SevenNet-l3i5 (machine-learned potential) predicts that PbInNa2 (F-43m, No. 216) has a single-crystal elastic constant C11 of 20.21 GPa, a single-crystal elastic constant C12 of 20.79 GPa and a single-crystal elastic constant C44 of 2.02 GPa.